Computed values

With r²SCAN-D4//ωB97X-D3(BJ), we obtain for the gas-phase dissociation SbO(OH)2 → SbO(OH) + OH (remark: not checked against measurements) a dissociation energy at 0 K of 1.91 eV.
Calculations on the etch step (*Si)2(*SiH)Si(NH2) + HF(g) + HF(g) → (*Si)2(*SiH)SiF + HF(g) + NH3(g) (HF replacing NH2, with a second HF as the proton's relay) on Si(100)-(2×1), with one NH2 and one H on each dimer, and every NH2 on the same side of the row (1.18 nm² cell) with r²SCAN+rVV10 (remark: its k-points omit Γ, so the gap may be too wide) yield a highest occupied level of the slab relative to the vacuum level before reaction of -4.54 eV, a vacuum-aligned LUMO level of the starting slab of -3.02 eV, a highest occupied energy level of the slab relative to vacuum after the reaction step and removal of any gaseous product of -4.74 eV and a lowest unoccupied energy level of the slab relative to vacuum after the reaction step and removal of any gaseous product of -3.20 eV.
With HSE06 (relaxed in HSE06), we obtain for an O-O dimer formed by self-trapped holes (peroxide, defect charge +2) in an amorphous oxide with cation ratio In:Ga:Zn = 10:1:1 (on atoms within a few Å of an O site at the top of the valence band, originally bonded to Ga at 1.90 Å, Zn at 2.07 Å, In at 2.20 Å, In at 2.27 Å) (remark: a learned potential made the glass; not checked against measurements, and a related check on crystals missed; one site in one model) an effective correlation energy U of -0.76 eV.
With PBEsol + Boltzmann transport with a constant relaxation time, we obtain for B33 ZrNi (structure optimized with r2SCAN, axes chosen so that b > c > a) (remark: the same calculation in r2SCAN missed its lab check on Hall coefficients for a constant mean free path; the lattice has imaginary phonons at 295 K in one or more functionals; a component's sign depends on the scattering that is assumed) an initial slope dρ_H/dB of the ordinary Hall resistivity for B ∥ a at 295 K (negative if electron-like) of -1.93 ×10⁻¹⁰ m³/C, an ordinary low-field Hall coefficient R_H for B ∥ b at 295 K (negative for electrons) of -0.048 ×10⁻¹⁰ m³/C, a normal Hall coefficient at 295 K in a weak magnetic field parallel to c (negative for n-type conduction) of -1.91 ×10⁻¹⁰ m³/C and a directionally averaged low-field Hall coefficient R_0 at T = 295 K of -1.30 ×10⁻¹⁰ m³/C.